zinc-blende BePo, (1 1 0) facet, 12.3 Å film by r²SCAN => E<sub>surf</sub> 0.35 J/m2